DFT results

According to SevenNet-0 (machine-learned potential), Cs2KInCl4 (Cm) has an enthalpy of formation of -1.74 eV/atom.
At the PET-OMat-S (machine-learned potential) level, AuTa$_{4}$ (No. 69) shows an enthalpy of formation of -0.06 eV/atom.
At the MACE-MPA-0 (machine-learned potential) level, GaAg$_{2}$PdSc$_{4}$ (No. 166) shows an enthalpy of formation of -0.53 eV/atom.
According to MACE-MPA-0 (machine-learned potential), Au$_{2}$Cd$_{2}$AsSb (No. 156) has an enthalpy of formation of -0.03 eV/atom.
At the DFT-HSE06 level, HgPbS$_{2}$ (No. 11) (remark: doubtful: it includes the strain energy of another functional's geometry) shows an enthalpy of formation of -0.25 eV/atom.
According to DFT (LDA), Hg$_{2}$Pb$_{3}$S$_{5}$ (No. 160) (remark: doubtful: it includes the strain energy of another functional's geometry) has an enthalpy of formation of -0.48 eV/atom.
At the DFT-r2SCAN level, Cd$_{5}$S$_{2}$Se$_{2}$Te (No. 1) shows an enthalpy of formation of -0.62 eV/atom.
According to PET-OMat-S (machine-learned potential), InGaTi5Sb7 (R3m) has an enthalpy of formation of -0.03 eV/atom.